Computed values

| compound | case | theory | remark | result |
|---|---|---|---|---|
| amorphous In-Ga oxide (In:Ga = 2:1) | In atom (bonded to 5 O at 2.04 to 2.21 Å), defect-free, quenched sample 6 | r²SCAN with semicore states | such values missed their lab check, which had only other elements; a learned potential made the glass | quadrupole coupling C_Q of ¹¹⁵In 262 MHz |
| non-crystalline In-Zn oxide of metal composition In:Zn = 5:1 | In atom (bonded to 5 O at 2.00 to 2.29 Å), defect-free, melt-quenched sample 5 | LAK on r²SCAN geometries | such values missed their lab check, which had only other elements; a learned potential made the glass | quadrupole coupling C_Q of ¹¹⁵In -310 MHz |
| amorphous In-Zn oxide (In:Zn = 1:2) | In atom (bonded to 5 O; to 4 O without the defect; 3.88 Å from the defect) at interstitial H (charge -1; as a hydroxyl; nearest metals Zn at 2.4 Å, Zn at 2.4 Å, In at 2.6 Å, In at 2.7 Å and Zn at 2.7 Å) | DFT (r2SCAN) | such values missed their lab check, which had only other elements; a learned potential made the glass; it may ionize in a larger cell; metals trap two of the electrons, and in HSE06 such forms are almost never as stable as charge +1; includes a lasting rearrangement of the glass | quadrupole coupling C_Q of ¹¹⁵In 235 MHz; field-gradient asymmetry η 0.52 |
| amorphous In-Ga oxide (In:Ga = 1:1) | In atom (bonded to 6 O; 2.91 Å from the defect) at interstitial H (charge +1; as a hydroxyl; nearest metals Ga at 2.5 Å, In at 2.6 Å, In at 2.9 Å, Ga at 3.1 Å and Ga at 3.2 Å) | LAK on r²SCAN geometries | such values missed their lab check, which had only other elements; a learned potential made the glass | quadrupole coupling C_Q of ¹¹⁵In -250 MHz |
| amorphous In-Ga-Zn oxide (In:Ga:Zn = 5:1:6) | In atom (bonded to 6 O; 2.72 Å from the defect) at interstitial H (charge +1; as a hydroxyl; nearest metals Zn at 2.4 Å, In at 2.5 Å, In at 2.6 Å, In at 2.7 Å and In at 3.0 Å) | LAK on r²SCAN geometries | such values missed their lab check, which had only other elements; a learned potential made the glass; the structure isn't a minimum in HSE06; the sign means little, as η is near 1 | quadrupole coupling C_Q of ¹¹⁵In -58 MHz |
| non-crystalline In2O3 | In atom (bonded to 5 O; 2.96 Å from the defect) at interstitial H (charge +1; as a hydroxyl; nearest metals In at 2.5 Å, In at 2.6 Å, In at 2.6 Å, In at 3.0 Å and In at 3.4 Å) | LAK on r²SCAN geometries | such values missed their lab check, which had only other elements; a learned potential made the glass | quadrupole coupling C_Q of ¹¹⁵In -178 MHz |
| non-crystalline In–Ga–Zn oxide with [In]:[Ga]:[Zn] = 2:3:1 | In atom (bonded to 5 O; to 6 O without the defect; 3.99 Å from the defect) at an O vacancy (charge 0; the missing O was bonded to 1 In, 2 Ga and 1 Zn; nearest metals In at 1.6 Å, Ga at 1.7 Å, Ga at 2.3 Å, Zn at 2.8 Å and Ga at 3.4 Å) | HSE06 on r²SCAN geometries | such values missed their lab check, which had only other elements; a learned potential made the glass | quadrupole coupling C_Q of ¹¹⁵In -159 MHz |
| non-crystalline In-Ga oxide of metal composition In:Ga = 3:1 | In atom (bonded to 5 O and 1 H; to 6 O without the defect; 2.04 Å from the defect) at interstitial H (charge -1; as H on metal; nearest metals In at 1.8 Å, In at 2.0 Å, Ga at 2.9 Å, In at 3.1 Å and In at 3.3 Å) | DFT (r2SCAN) | such values missed their lab check, which had only other elements; a learned potential made the glass; usually not the lowest form at this charge | quadrupole coupling C_Q of ¹¹⁵In -260 MHz; field-gradient asymmetry η 0.59 |
| non-crystalline In-Zn oxide of metal composition In:Zn = 2:1 | In atom (bonded to 6 O at 2.12 to 2.23 Å), defect-free, melt-quenched sample 6 | LAK on r²SCAN geometries | such values missed their lab check, which had only other elements; a learned potential made the glass | quadrupole coupling C_Q of ¹¹⁵In -109 MHz |
| non-crystalline In–Ga–Zn oxide with [In]:[Ga]:[Zn] = 1:3:6 | In atom (bonded to 5 O and 1 H; to 5 O without the defect; 2.23 Å from the defect) at interstitial H (charge -1; as H on metal; nearest metals Zn at 1.6 Å, In at 2.2 Å, Zn at 2.6 Å, Ga at 2.7 Å and Ga at 3.1 Å) | DFT (r2SCAN) | such values missed their lab check, which had only other elements; a learned potential made the glass; usually not the lowest form at this charge; includes a lasting rearrangement of the glass | quadrupole coupling C_Q of ¹¹⁵In 173 MHz; field-gradient asymmetry η 0.47 |
| non-crystalline In–Ga–Zn oxide with [In]:[Ga]:[Zn] = 10:1:1 | In atom (bonded to 4 O; 3.43 Å from the defect) at an O vacancy (charge +2; the missing O was bonded to 2 In and 2 Zn; nearest metals Zn at 2.2 Å, In at 2.3 Å, In at 2.5 Å, Zn at 2.5 Å and In at 3.4 Å) | DFT (r2SCAN) | such values missed their lab check, which had only other elements; a learned potential made the glass | quadrupole coupling C_Q of ¹¹⁵In -283 MHz; field-gradient asymmetry η 0.46 |
| amorphous In-Ga-Zn oxide (In:Ga:Zn = 5:1:3) | In atom (bonded to 5 O; 3.66 Å from the defect) at an O vacancy holding one H (charge +1; as H on metal; the missing O was bonded to 2 In and 2 Zn; nearest metals In at 1.9 Å, Zn at 2.0 Å, Zn at 2.4 Å, In at 2.6 Å and Ga at 3.5 Å) | HSE06 on r²SCAN geometries | such values missed their lab check, which had only other elements; a learned potential made the glass | quadrupole coupling C_Q of ¹¹⁵In -287 MHz |
| non-crystalline In–Ga–Zn oxide with [In]:[Ga]:[Zn] = 3:2:1 | In atom (bonded to 6 O; 3.70 Å from the defect) at an O vacancy (charge +2; the missing O was bonded to 2 In, 1 Ga and 1 Zn; nearest metals Ga at 2.0 Å, In at 2.1 Å, Zn at 2.2 Å, In at 2.2 Å and In at 3.4 Å) | DFT (r2SCAN) | such values missed their lab check, which had only other elements; a learned potential made the glass | quadrupole coupling C_Q of ¹¹⁵In 245 MHz; field-gradient asymmetry η 0.75 |
| non-crystalline In–Ga–Zn oxide with [In]:[Ga]:[Zn] = 4:1:1 | In atom (bonded to 4 O at 2.03 to 2.20 Å), defect-free, melt-quenched sample 6 | r²SCAN with semicore states | such values missed their lab check, which had only other elements; a learned potential made the glass; the sign means little, as η is near 1 | quadrupole coupling C_Q of ¹¹⁵In 321 MHz |
| non-crystalline In–Ga–Zn oxide with [In]:[Ga]:[Zn] = 3:1:1 | In atom (bonded to 6 O; 3.62 Å from the defect) at an O vacancy holding one H (charge -1; as H on metal; the missing O was bonded to 4 In; nearest metals In at 2.1 Å, In at 2.1 Å, In at 2.5 Å, In at 2.6 Å and In at 2.8 Å) | DFT (r2SCAN) | such values missed their lab check, which had only other elements; a learned potential made the glass; it may ionize in a larger cell; metals trap two of the electrons, and in HSE06 such forms are almost never as stable as charge +1 | quadrupole coupling C_Q of ¹¹⁵In -143 MHz; field-gradient asymmetry η 0.38 |
| non-crystalline In-Ga oxide of metal composition In:Ga = 1:2 | In atom (bonded to 6 O; to 5 O without the defect; 3.40 Å from the defect) at an O vacancy holding one H (charge -1; as H on metal; the missing O was bonded to 3 Ga; nearest metals Ga at 2.0 Å, Ga at 2.0 Å, Ga at 2.6 Å, In at 3.2 Å and Ga at 3.3 Å) | DFT (r2SCAN) | such values missed their lab check, which had only other elements; a learned potential made the glass; metals trap two of the electrons, and in HSE06 such forms are almost never as stable as charge +1 | quadrupole coupling C_Q of ¹¹⁵In -186 MHz; field-gradient asymmetry η 0.47 |